Calculated properties

ordered Mg<sub>0.5</sub>Zn<sub>0.5</sub>O in Pm was studied in GLLB-SC, where its hole effective mass (harmonic mean over directions) equals 1.229 m₀.

Within DFT-LDA, 10H-ZnS (under uniaxial strain of -1.5% in the [11-20] direction, other dimensions fixed) is found to have a hole effective mass (harmonic mean over directions) of 0.398 m₀. Measurements on unstrained ZnS (phase not stated) find a hole mass of 0.59 m_e.

HfNBr in R-3m (lattice parameters set to HfNCl values) was studied in DFT-LDA, where its hole effective mass (harmonic mean over directions) equals 0.560 m₀.

H<sub>2</sub>SO<sub>3</sub> in P1 was studied in r²SCAN+D3(BJ) (remark: doubtful), where its hole effective mass (harmonic mean over directions) equals 6.487 m₀.